| Compound | System | Theory | Remark | Result |
|---|---|---|---|---|
| otherwise H-passivated Si(110) surface | reaction SiH4(g) → SiH3* + H* (dissociative adsorption) at two bonded surface atoms (bare Si and bare Si), periodic surface cell, 1.25 nm² | transition-state theory on r2SCAN+rVV10 | this method missed its lab check on barriers | log10 of the reaction rate per free site in s⁻¹ from the gas at 1 Torr and 400 °C 2.2; log10 of the reaction rate per free site in s⁻¹ from the gas at 1 Torr and 600 °C 2.3; log10 of the reaction rate per free site in s⁻¹ from the gas at 1 Torr and 800 °C 2.5; log10 of the reaction rate per free site in s⁻¹ from the gas at 1 Torr and 1000 °C 2.6; log10(k/s⁻¹) from the adsorbed state at 400 °C 9.5; log10(k/s⁻¹) from the adsorbed state at 600 °C 10.1 |
| amorphous SiO2 surface with an OH density of 4.1 nm⁻² | reaction O-SiHMe(OEt)* + H2O → O-SiHMe(OH)* + EtOH (co-reactant's ligand exchange; following O-H* + SiHMe(OEt)2 → O-SiHMe(OEt)* + EtOH; the grafted Si is bonded to one O of the surface), periodic surface cell, 1.45 nm² | transition-state theory on ωB97M-V//r2SCAN+rVV10 with a CCSD(T) cluster correction | r2SCAN+rVV10 missed its lab check on barriers; one patch of a glass that a learned potential made | log10 of the reaction rate per free site in s⁻¹ from the gas at 1 Torr and 100 °C -7.6; log10 of the reaction rate per free site in s⁻¹ from the gas at 1 Torr and 200 °C -5.7; log10 of the reaction rate per free site in s⁻¹ from the gas at 1 Torr and 300 °C -4.6; log10 of the reaction rate per free site in s⁻¹ from the gas at 1 Torr and 400 °C -3.7; log10(k/s⁻¹) from the adsorbed state at 100 °C -2.3; log10(k/s⁻¹) from the adsorbed state at 200 °C 0.5 |